Computed values

formula & method & remark & result \\
\hline
boron-doped 4H-SiC with a doping concentration of 10^19.45 cm⁻³, grown at 2200 °C, an anion share of 1 and a hydrogen pressure of 10^−1 bar & VASP (PBEsol) & hydrogen from H2 or its compound with the anion, whichever gives it the lower chemical potential & log10 p (cm^-3) 18.67; base-10 logarithm of the compensating charge per cubic centimeter 15.77; supersaturation Δμ -0.497 eV \\
ZnTe grown at 1000 °C (anion share 0.22) with As at a doping level of 10^19.95 cm⁻³ & VASP (PBEsol with hybrid band edges) & - & log10 p (cm^-3) 19.84; thermal ionisation energy of the acceptor 0.0495 eV; base-10 logarithm of the compensating charge per cubic centimeter 19.27; supersaturation Δμ 0.183 eV \\
WS2 grown at 900 °C (anion share 0.6) with Ta at a doping level of 10^20.6 cm⁻³ & VASP (PBEsol with hybrid band edges) & - & log10 p (cm^-3) 20.60; supersaturation Δμ 0.128 eV \\
GaSe grown at 650 °C (anion share 1) with Be at a doping level of 10^19 cm⁻³ & VASP (PBEsol) & - & log10 p (cm^-3) 18.38; base-10 logarithm of the compensating charge per cubic centimeter 15.95; log10 of the solid solubility limit in atoms/cm³ 17.42; supersaturation Δμ 0.402 eV \\
Ga-doped Ge with a doping level of 10^20.2 cm⁻³ and a growth temperature of 650 °C & HSE (25% exact exchange in Si, 33% in Ge) defect energies with mass action & - & log10 p (cm^-3) 20.20; supersaturation Δμ -0.198 eV \\